Simulation summary

θ-TaN(0001), with a full layer of NH in the places of the next N, reaction N-TaCl4* + NH2 → N-TaCl3(NH2)* + Cl (ligand's substitution by a radical; following N-H* + TaCl5 → N-TaCl4* + HCl; the grafted Ta is bonded to one N of the surface), 0.89 nm² cell | r2SCAN+rVV10 | Ta-N bond length of the newly formed bond in the product: 2.01 angstrom